Simulation summary

With r2SCAN+rVV10, we obtain for Si0.05Te0.68Se0.27 glass (remark: a learned potential made the glass) a density (d) of 5.280 g/cm³, a Young's modulus E of 18.8 GPa, a mean number of nearest neighbours of 2.26, a mean nearest-neighbour bond distance of 2.674 angstrom and an energy of formation from the elements of 0.0449 eV/atom. Calculations on Fe0.35Co0.25Hf0.2Zr0.2 glass with r2SCAN (remark: a learned potential made the glass) yield a density (d) of 9.399 g/cm³, a mean number of nearest neighbours of 12.4, a mean nearest-neighbour bond distance of 2.811 angstrom and an energy of formation from the elements of -0.0225 eV/atom.